ωB97M-V//r²SCAN+rVV10 run on β-ZrF₄ (-111) surface, reaction Zr* + 4 F* + 3 Ga(NMe2)3(g) → Zr vacancy + ZrF(NMe2)3(g) + 3 GaF(NMe2)2(g) at a top Zr atom (originally bonded to 6 F), 1.80 nm² supercell (remark: r2SCAN+rVV10 missed its lab check on which materials etch) finished: overall reaction energy per atom removed = 4.23 eV
RPBE//r²SCAN+rVV10 run on AlF₃ (bulk) (R-3c), etch reaction AlF3(s) + CF3COOH(g) → AlF2(CF3COO)(g) + HF(g) (remark: only r2SCAN+rVV10 has a lab check's verdict) finished: overall reaction energy per atom removed = 1.74 eV